isolated system of one neutral cobalt atom and one neutral silver atom, lowest-lying state found, classical elastic scattering, repulsive part of the interaction, vs. relative kinetic energy | scalar-relativistic r²SCAN (remark: not checked against measurements) | momentum-transfer cross section (at 100 eV) 4.11 Å² | momentum-transfer cross section (at 300 eV) 2.55 Å² | momentum-transfer cross section (at 1000 eV) 1.40 Å² | momentum-transfer cross section (at 3000 eV) 0.765 Å²
monoclinic ZrO₂(1̄11) hydroxylated to 4.5 bridged OH groups/nm², surface Zr atom (bonded to 6 O, and to O of the adsorbate; 1.6 Å below the adsorbate-free surface's top heavy atom) beside the adsorbed product of the step O-Hf(C5H5)(NMe2)2* + H2O → O-Hf(C5H5)(NMe2)(OH)* + HNMe2 (earlier: HfCp(NMe2)3 binds at O-H and loses NMe2 as HNMe2), at a coverage of 0.75/nm² | r²SCAN+rVV10 (remark: the product may have lower forms) | shortest bond length Zr-O 2.04 Å | longest bond length Zr-O 2.28 Å | bond length Zr-O (to the adsorbate) 2.28 Å
GaN (gallium nitride), Se incorporated on the N sublattice (SeN), q = +1, defect density 1×10²⁰ cm⁻³, without phonon-carrier scattering | r²SCAN + T-matrix and Boltzmann transport (remark: this method missed its lab check on dopants that give free carriers) | mean phonon-defect scattering rate from the mass change alone (1 THz) 0.040 ns⁻¹ | mean phonon-defect scattering rate from the mass change alone (1.5 THz) 0.22 ns⁻¹ | mean phonon-defect scattering rate from the mass change alone (2 THz) 0.76 ns⁻¹ | mean phonon-defect scattering rate from the mass change alone (3 THz) 5.6 ns⁻¹ | mean phonon-defect scattering rate from the mass change alone (4 THz) 29 ns⁻¹ | mean phonon-defect scattering rate from the mass change alone (6 THz) 13 ns⁻¹
Sn-doped polar orthorhombic (Pca2_1) Hf₀.₅Zr₀.₅O₂ with Sn on 6.25% of the cation sites and uncompensated vacancies on 3.12% of the O sites, fully relaxed, one Hf₁₅Zr₁₅Sn₂O₆₂ special quasirandom structure (SQS), single-domain, x_1 along the long axis and x_3 along P, with P referenced to fluorite | DFT (r2SCAN) (remark: not checked against measurements) | piezoelectric constant d33 -1.0 pm/V | piezoelectric constant d31 -4.6 pm/V | piezoelectric constant d32 -3.1 pm/V | piezoelectric constant d15 -5.0 pm/V | piezoelectric constant d24 7.6 pm/V | piezoelectric constant d33,f of a clamped film (along c) -3.17 pm/V
amorphous In₂O₃ (a-In₂O₃), In atom (bonded to 6 O; 3.84 Å from the defect) at interstitial H (charge -1; as H on metal; nearest metals In at 1.9 Å, In at 1.9 Å, In at 2.6 Å, In at 2.6 Å and In at 3.8 Å) | DFT (r2SCAN) (remark: such values missed their lab check, which had only other elements; a learned potential made the glass; usually not the lowest form at this charge) | quadrupole coupling C_Q of ¹¹⁵In 332 MHz | field-gradient asymmetry η 0.25
an isolated pair of neutral O and Tc atoms, lowest electronic state found, spin-unrestricted | scalar-relativistic ωB97M-V (remark: unlike r2SCAN's) | net number of unpaired spins (0.15 Å apart) 1 | net number of unpaired spins (1.5 Å apart) 1
Si₀.₅Ge₀.₅(100)-(2×1), with one H on each dimer atom, etch step (*Ge)GeH3 + H(g) → *Ge• + GeH4(g) (H• breaking the last Ge-Ge back bond; once the site has reacted with 2 H2), 1.22 nm² slab cell | RPBE//r²SCAN+rVV10 (remark: not checked against measurements; one random arrangement of the alloy) | reaction energy (from the separated reactants to the separated products) -2.01 eV
dissociative ionization of gas-phase RuH₂F by electron impact to give RuHF⁺ + H + 2e⁻ | PBE0-D3(BJ)//ωB97X-D3(BJ) (remark: not checked against measurements; a species has a lower, rearranged form) | thermochemical threshold energy at 0 K 11.17 eV
a-InGaZnO (In:Ga:Zn = 10:1:1), Ga atom (bonded to 4 O; 3.92 Å from the defect) at an O vacancy holding one H (charge +1; as H on metal; the missing O was bonded to 3 In; nearest metals In at 2.1 Å, In at 2.2 Å, In at 2.3 Å, In at 3.5 Å and In at 3.8 Å) | DFT (r2SCAN) (remark: such values missed their lab check; a learned potential made the glass) | quadrupole coupling C_Q of ⁷¹Ga 16.3 MHz | field-gradient asymmetry η 0.78
nucleophilic cleavage of the Ge–H bond in GeH(GeH₃)₂–H (a cluster model for Ge) by the F⁻ anion in aqueous media, microsolvated by 4 additional H2O, c(etchant) = 1 mol/L, direct path without an adduct | LC-ωPBE-D3(BJ)/SMD//B3LYP-D4 (remark: this method missed its lab check) | Gibbs energy of the reactant complex relative to the separated reactants (25 °C) 30.4 kJ/mol | Gibbs energy of the transition state relative to the separated reactants (Ge-F forms, Ge-H breaks and H transfer, 25 °C) 174.9 kJ/mol | Gibbs energy of the product complex relative to the separated reactants (25 °C) 56.3 kJ/mol
gaseous SiMe3(CH2Ph)⁺, doublet, cation of: (benzyl)trimethylsilane | ωB97X-D3(BJ) | shortest Si-C distance (center to ligand) 1.853 Å | longest Si-C distance (center to ligand) 2.037 Å | smallest C-Si-C angle 101 degrees | largest C-Si-C angle 114 degrees
amorphous Si3N4 with 4.3 NH2 and 4.3 NH per nm², reaction [C5HF6O2]* + RuO4 → [C5HF6O2]O2RuO2* at a full inhibitor layer of hexafluoroacetylacetone (enol) (bound by Hhfac + NH2* → C5HO2F6* + NH3; 1.7 per nm²), 1.16 nm² cell | optB88-vdW//r²SCAN+rVV10 (remark: not checked against measurements; its edge-sharing tetrahedra may be unusually reactive; one patch of a glass that a learned potential made; the slab has a lower form) | transition-state energy (relative to the separated reactants) -0.03 eV | activation barrier (from the adsorbed state) 0.54 eV
HF-assisted hydrolysis of the Si-Br bond of SiH₂(SiH₃)-Br (cluster model of halogen-etched Si) in water, 3 additional explicit H₂O, etchant at 1 mol L⁻¹, associative reaction path | ωB97M-V/C-PCM//B3LYP-D4 (remark: this method missed its lab check; no saddle was found, so a constrained structure stands in for it) | Gibbs energy of the first transition state relative to the separated reactants (Si-O forms, 25 °C) 35.9 kJ/mol
CH₂NH* fragmentation step giving CH₂* + NH* on an Mo(110) slab | harmonic transition-state theory on optB88-vdW//rev-vdW-DF2 (remark: the same calculation in rev-vdW-DF2 missed its lab check on barriers) | log10 of the forward rate constant in s⁻¹ (200 °C) 6.3 | log10 of the forward rate constant in s⁻¹ (300 °C) 7.5 | log10 of the forward rate constant in s⁻¹ (400 °C) 8.4 | log10 of the backward rate constant in s⁻¹ (300 °C, per site at unit coverages) -2.9 | log10 of the reaction probability per collision from the gas (300 °C) 0.0
β-Ga₂O₃ (space group C2/m, #12), Os incorporated on the Ga sublattice (OsGa), lowest formation energy configuration for each q | hybrid DFT (HSE06) (remark: not checked against measurements) | relaxation volume (charge 0) 4.4 Å³
clean (110)-oriented InP surface, reaction Al(CH3)3(g) → Al(CH3)2* + CH3* (dissociative adsorption; Al(CH3)2 goes to the P atom and CH3 to the In atom) at two bonded surface atoms (bare In and bare P), A_cell = 1.47 nm² | rev-vdW-DF2//r²SCAN+rVV10 (remark: r2SCAN+rVV10 missed its lab check on barriers) | activation barrier (from the adsorbed state) 0.42 eV | transition-state energy (relative to the separated reactants) -0.81 eV | reverse barrier 0.32 eV
bare Ru(0001) surface, reaction [C4H9S]* + Hf(MeCp)2Me(OMe) → Me* + [C4H9S]Hf(MeCp)2(OMe) (Hf(MeCp)2Me(OMe) = methoxo(methyl)bis(methylcyclopentadienyl)hafnium) at a full inhibitor layer of butanethiol (bound by BuSH → C4H9S* + ½ H2; 5.7 per nm²), A = 1.57 nm², P = 10 Pa | transition-state theory on r²SCAN+rVV10 (remark: not checked against measurements; an inhibitor lifts off the surface, over an unknown barrier; from a constrained structure, not a true saddle; the final products' energy is unknown; with estimated vibrations) | log10 of the net rate per site in s⁻¹, ignoring competing reactions (150 °C) -77.7 | log10 of the net rate per site in s⁻¹, ignoring competing reactions (250 °C) -63.7 | log10 of the net rate per site in s⁻¹, ignoring competing reactions (350 °C) -54.2
the reactant complex of the gas-phase protolysis TiI4 + CH3OH → Ti(CH3O)I3 + HI, singlet | r²SCAN-D4//ωB97X-D3(BJ) (remark: not checked against measurements) | enthalpy at 298 K relative to the separated reactants -36.9 kJ/mol
alpha-quartz SiO₂, Nb incorporated on the Si sublattice (NbSi), total magnetic moment 0 μB for q = +1 and 1 μB for q = 0 | HISS (remark: the carrier changes its orbital on the way; such barriers missed their lab check, and real ones can be far lower) | Marcus capture barrier (electron capture at charge +1) 0.83 eV | Marcus capture barrier (hole capture at charge 0) 2.35 eV
bare RuAl(110), F atom (in F3S; bonded to S; one of 3 alike) of reacted SF6 (split into F3S (on Ru), 2 × F (on Al and Ru) and F (on Al)), coverage 1.00 per nm² | PBEsol ΔSCF on r²SCAN+rVV10 geometries (remark: not checked against measurements; other products may be lower) | core-level F 1s binding-energy shift (relative to F bonded to S in gaseous SF6, after adding the adsorbate-free surface's work function) -4.06 eV
intermediate in the aqueous cleavage of the Zn-O bond of Zn(OH)(H2O)2-OGa(OH)2(H2O) (a cluster model of an oxide of In, Ga, Zn or Sn, such as IGZO or ITO) by H2O2 (keeping its O-O bond), 3 further explicit waters, etchant at 1 mol/L, a path on which the metal first binds the new group; at this point: with the bond whole and a new group other than water on the metal | ωB97M-V/SMD//B3LYP-D4 | Zn-O Wiberg bond order (bond to the leaving group) 0.14 | intrinsic atomic orbital charge on the central Zn 1.56 e | intrinsic atomic orbital charge on the leaving O -0.96 e
gas-phase dissociative ionization e⁻ + CH2tBu → tBu⁺ + CH2 + 2 e⁻, parent molecule: neopentyl radical | ωB97M-V//ωB97X-D3(BJ) (remark: not checked against measurements) | thermochemical threshold energy at 0 K 10.64 eV
gas-phase dissociation ZnCl2(PMe3) → ZnCl(PMe3) + Cl | ωB97M-V//ωB97X-D3(BJ) (remark: not checked against measurements) | bond dissociation energy at 0 K 4.69 eV
HF adsorbed on fluorinated α-Al2O3(0001), with 5.1 terminal F and 5.1 bridging F per nm², coverage 0.73 per nm², intact | rev-vdW-DF2//r²SCAN+rVV10 (remark: not checked against measurements; a bond of the surface opens) | adsorption energy (negative if bound) -0.71 eV
the reaction CH3OH* → CH3O* + H* on N-terminated ε-TaN(10-11) | rev-vdW-DF2 (remark: not checked against measurements) | reaction energy (each species adsorbed separately) -1.81 eV
electron ionization of gaseous SnO(OH)₂ with neutral loss of SnO(OH) to leave OH⁺ and 2 free electrons | B2GP-PLYP-D3(BJ)//ωB97X-D3(BJ) (remark: not checked against measurements) | thermochemical threshold energy at 0 K 15.95 eV
reaction Rh(EtCp)(chd)(g) + 9/4 CH3CH2OH(g) → Rh(s) + 9/4 CH2CO(g) + 13/2 C2H4(g), chd: 1,3-cyclohexadiene | r²SCAN+rVV10//rev-vdW-DF2 (remark: this method missed its lab check, putting depositions too far uphill) | electronic reaction energy 7.11 eV | reaction free energy with each gas at 1 bar (200 °C) 1.91 eV | reaction free energy with each gas at 1 bar (300 °C) 0.96 eV | reaction free energy with each gas at 1 bar (400 °C) 0.03 eV
Si(100)-(2×1) with two F atoms per dimer, one at each end, Cl atom (bonded to Si of the surface; one of 2 alike) of reacted Cl2 (split into 2 × Cl (on Si)), at a coverage of 0.85/nm² | PBEsol ΔSCF on r²SCAN+rVV10 geometries (remark: not checked against measurements; other products may be lower) | core-level Cl 2p3/2 binding-energy shift (relative to Cl bonded to Cl in gaseous Cl2) -2.56 eV
one N atom replacing one O atom in amorphous In-Zn oxide (In:Zn atomic ratio 1:1), parent site O, CN = 4: Zn (1.97 Å), In (2.17, 2.17, 2.22 Å) | DD-PBE0 (remark: a learned potential made the glass; not checked against measurements, and a related check on crystals missed; a single hole may be bound too weakly; one site in one model) | transition level below conduction band (+1/0) 0.65 eV | transition level below conduction band (0/-1) 0.95 eV | transition level above valence band (+1/0) 1.88 eV | transition level above valence band (0/-1) 1.58 eV
gas-phase dissociative electron attachment e⁻ + GaCl2(OSiMe3) → GaCl(OSiMe3) + Cl⁻ | ωB97M-V//ωB97X-D3(BJ) (remark: not checked against measurements) | thermochemical threshold energy at 0 K 0.64 eV
wurtzite AlN with Zn on 8.33% of the cation sites and Zr on 8.33% of the cation sites, (0001) film at 0% biaxial strain, one quasi-random Al40Zn4Zr4N48 cell, single domain | DFT-LDA (remark: the same calculation in r2SCAN+rVV10 missed its lab check) | piezoelectric constant d33,f of a clamped film (along its normal) 6.28 pm/V
amorphous InGaZnO4 (cooled at 3 K/ps), nearest metal to an H on metal at an O vacancy holding one H (charge +1) | r²SCAN ΔSCF (remark: not checked against measurements; a learned potential made the glass; without the cell's charged background, about 0.2 eV higher per unit of positive charge; some sites include a lasting rearrangement of the glass) | core-level In 3d binding-energy shift (relative to its element's mean in the defect-free film, mean over 5 sites where that is In) 0.19 eV | core-level In 3d binding-energy shift (relative to its element's mean in the defect-free film, lowest of 5 sites where that is In) -0.31 eV | core-level In 3d binding-energy shift (relative to its element's mean in the defect-free film, highest of 5 sites where that is In) 0.67 eV | core-level Zn 2p binding-energy shift (relative to its element's mean in the defect-free film, mean over 7 sites where that is Zn) 0.25 eV | core-level Zn 2p binding-energy shift (relative to its element's mean in the defect-free film, lowest of 7 sites where that is Zn) -0.08 eV | core-level Zn 2p binding-energy shift (relative to its element's mean in the defect-free film, highest of 7 sites where that is Zn) 0.70 eV